Ni₈GeSi₇ [Cm, no. 8]
functional: SCAN
DOS near E_F (about ±0.4 eV): 0.273 states/eV per atom